* amorphous Al2O3 with 7.2 OH groups/nm², surface Al atom (bonded to 6 O; 3.5 Å below the adsorbate-free surface's top heavy atom) beside intact adsorbed CH2, at a coverage of 0.90/nm²: r2SCAN on r2SCAN+rVV10 geometries (remark: one small patch, and a learned potential made the glass; the surface is metastable, as it has a lower form; at best metastable, as a reacted form is lower; a bond of the surface opens) Bader charge of Al (ground state) 2.52 e, Bader charge of Al (with the core hole, counting its charge) 2.99 e